| formula | symmetry | functional | result |
|---|---|---|---|
| CoPt3 | C2/m | r2SCAN | energy of formation -0.1 eV per atom |
| Zr2Nb3W | R-3m | r2SCAN | reflectance (450 nm) 64 %; reflectance (550 nm) 63 %; reflectance (633 nm) 61 %; reflectance (650 nm) 60 % |
| C17H11IN6 | Cc | HSE06 | theoretical band gap 2.1 eV |
| LaMgH5 | Cmcm | r2SCAN | nearest neighbours (Mg–H) 1.89 Å; nearest neighbours (La–H) 2.45 Å |
| Zr2AlSe | Cmcm | r2SCAN | nearest neighbours (Al–Al) 2.54 Å; nearest neighbours (Zr–Se) 2.79 Å |
| ScZr3Mn8 | Cm | r2SCAN | log moment slope with log volume 1.26; hydrostatic bulk modulus 73.5 GPa |
| MgPd2In | P4/mmm | r2SCAN | states at the Fermi level 0.36 per eV per atom |
| C16H14N3O4Re | P2_1 | r2SCAN+rVV10 | energy of formation -0.2 eV per atom |